Computed values

Ni7Al [Fm-3m, cubic], (3 3 1) face by r2SCAN meta-GGA → surface energy per unit area 2.38 J/m²
H-type La2Si2O7 [P-1], (010) surface by r2SCAN meta-GGA → surface energy per unit area 0.81 J/m²
LiZn2InS4 [I-42m, tetragonal], (1 0 1) face by r²SCAN+rVV10 → surface energy per unit area 0.72 J/m²
In2Te2S [Cc, monoclinic], (0 2 1) face by r²SCAN+rVV10 → surface energy per unit area 0.49 J/m²
gadolinium(III) telluride [Pnma, orthorhombic], (0 0 1) face by r2SCAN meta-GGA → surface energy per unit area 0.51 J/m²
AgBTe2 [I-42d], (103) surface by r2SCAN meta-GGA → surface energy per unit area 0.33 J/m²
Sc5Sb4Se [Immm, orthorhombic], (0 1 0) face by r²SCAN+rVV10 → surface energy per unit area 0.69 J/m²
Ta2Ni9Cu [C2/m, monoclinic], (0 1 0) face, without spin polarization by r2SCAN meta-GGA → surface energy per unit area 2.55 J/m²
BaAg2Sn2 [I4/mmm, tetragonal], (1 0 3) face by r²SCAN+rVV10 → surface energy per unit area 0.75 J/m²
ScFe6Ge6 [P6/mmm, hexagonal], (0001) face by r2SCAN meta-GGA → surface energy per unit area 1.38 J/m²
Lu2In [P6_3/mmc, hexagonal], (11-24) face by r2SCAN meta-GGA (remark: perhaps lowered by a distortion) → surface energy per unit area 1.15 J/m²
Li4Ba3As4 [Immm, orthorhombic], (1 1 0) face by r²SCAN+rVV10 (remark: may be polar) → surface energy per unit area 0.94 J/m²
LN-type zinc metastannate, (0001) face by r2SCAN meta-GGA (remark: may be polar) → surface energy per unit area 1.56 J/m²
Fe8Si [I4/mmm, tetragonal], (1 0 1) face by r2SCAN meta-GGA → surface energy per unit area 2.50 J/m²
scheelite LLF, (1 0 0) face by r2SCAN meta-GGA → surface energy per unit area 0.73 J/m²
Zr2TaTe6 [C2/m], (20-1) surface by r2SCAN meta-GGA → surface energy per unit area 0.05 J/m²
La4Zn2O [I4/mmm, tetragonal], (1 0 5) face by r²SCAN+rVV10 → surface energy per unit area 1.03 J/m²
ordered AgGaSe0.5S1.5 [C2, monoclinic], (2 0 -1) face by r²SCAN+rVV10 → surface energy per unit area 0.57 J/m²
KInAl2Te4 [I422, tetragonal], (1 0 0) face by r2SCAN meta-GGA → surface energy per unit area 0.16 J/m²
face-centered cubic zirconium, (1 0 0) face by r2SCAN meta-GGA → surface energy per unit area 1.51 J/m² [lab value: Zr (α (hcp), P63/mmc): mean surface energy 1.9 J/m²]
Fe10Al6B [P-31m], (11-20) surface by r2SCAN meta-GGA → surface energy per unit area 1.98 J/m²
scheelite hafnium germanate, (0 0 1) face by r²SCAN+rVV10 → surface energy per unit area 1.44 J/m²
Sr3Ga2P4 [C2/c, monoclinic], (1 0 1) face by r2SCAN meta-GGA → surface energy per unit area 0.51 J/m²
Zn4Sn2O7(O3) [Imm2], (130) surface by r2SCAN meta-GGA (remark: may be polar) → surface energy per unit area 0.73 J/m²
InMoO3 [P-1, triclinic], (1 1 2) face by r²SCAN+U → surface energy per unit area 0.92 J/m²
9R-barium manganite, (10-14) face by r²SCAN+U → surface energy per unit area 1.08 J/m²
Ga4SiSb2Te [I-42m, tetragonal], (1 1 2) face by r²SCAN+rVV10 (remark: may be polar) → surface energy per unit area 0.78 J/m²
PtBiSb [P2_13, cubic], (2 1 1) face by r2SCAN meta-GGA → surface energy per unit area 0.90 J/m²
Ca3SiN3 [R-3], (01-12) surface by r2SCAN meta-GGA → surface energy per unit area 0.99 J/m²
elpasolite cesium sodium indium chloride, (2 1 0) face by r2SCAN meta-GGA → surface energy per unit area 0.25 J/m²
KLaTiNbO6 [F-43m, cubic], (2 1 1) face by r2SCAN meta-GGA → surface energy per unit area 1.27 J/m²
BaAuSn [Imm2, orthorhombic], (1 1 0) face by r²SCAN+rVV10 → surface energy per unit area 0.85 J/m²